Computed values

At the DFT (r2SCAN) level, Ca migration by the vacancy mechanism in TaB2 (P6/mmm) (on Ta's site, paired with a vacancy of Ta) shows a calcium Bader net charge in the minimum-energy state of 1.13 e, a local magnetic moment on Ca in the most stable configuration of 0 μ_B, a relaxation volume in the lowest-energy state of -0.1 Å^3, a d_min(Ca-B) in the lowest-energy configuration of 2.46 Å and a d_min(Ca-Ta) in the lowest-energy configuration of 3.10 Å.
According to r2SCAN+rVV10, lone calcium atom on a free-standing one-layer 1T-PtS2 membrane with one missing S atom in the top face (adatom site after deposition from below) has a Bader charge of Ca of 1.51 e, a site-projected moment of Ca (Hirshfeld scheme) of 0.00 μ_B, a total magnetisation of 0.0 μ_B, a nearest-neighbor Ca–S distance of 2.61 Å and a nearest-neighbor Ca–Pt distance of 2.85 Å.
According to DFT (r2SCAN), Ca diffusing by the vacancy mechanism in TaN (P-6m2) (Ta-site substitutional–vacancy pair, vacancy also on the Ta site) (remark: a structure wasn't relaxed in its final electronic state) has a Bader atomic charge of calcium in the transition-state configuration of 1.27 e, a m_Ca at the TS of 0.09 μ_B, a transition-state relaxation volume of 2.8 Å^3, a minimum Ca-N distance at the transition state of 2.27 Å and a minimum Ca-Ta distance at the transition state of 2.85 Å.
According to r2SCAN+rVV10, Ca single atom on a free-standing 1H-WS2 monolayer with a single O-for-S substitution in the top S layer (binding site reached from above the sheet) has a Bader charge of Ca of 1.26 e, a nearest-neighbor Ca–O distance of 2.17 Å, a nearest-neighbor Ca–S distance of 2.88 Å and a nearest-neighbor Ca–W distance of 3.30 Å.
According to DFT (r2SCAN), the Ca_Zr-F_i complex in baddeleyite (ZrO2) (charge -3, atom: Ca with 7 O at 2.25 to 2.48 Å and 1 F at 2.47 Å, part of the defect) has a ground-state Bader charge of Ca of 1.58 e.
At the DFT (r2SCAN) level, Ca on Al's site in Mo3Al (Pm-3n) shows a Bader charge on Ca of 1.03 e, a local magnetic moment on Ca of 0 μ_B, a relaxation volume of 8.8 Å^3 and a shortest Ca-Mo interatomic distance of 2.84 Å.
At the DFT (r2SCAN) level, interstitially incorporated Ca in amorphous Ta3N5 (total charge +2, sample mean over the set of cells) (remark: a learned potential made the glass) shows a Ca Bader charge, initial configuration of migration of 1.57 e, a net spin moment at the initial site of the migration path of 0.0 μ_B, a distance from Ca to its nearest atom at the start of migration of 2.33 Å and a strain energy of the amorphous host at the initial state of the hop of 0.92 eV.